Calculated properties

Task: estimate the r2SCAN+rVV10 result for an MFM capacitor of tetragonal (P4mm) PbTiO3 (001) with its Ni-terminated NiAl(001) top and bottom electrodes shorted (17 cation planes thick, ending in PbO, CsCl-type NiAl strained to fit the film, abrupt single-domain model, at the interface that the polarization points toward) (remark: not checked against measurements).
Answer: interfacial Pb–Ni contact density (Pb in the film, Ni in the electrode) 6.6 per nm², minimum distance between Pb in the film and Ni in the electrode 2.51 Å and ⟨d⟩ of Pb(film)–Ni(electrode) contacts 2.51 Å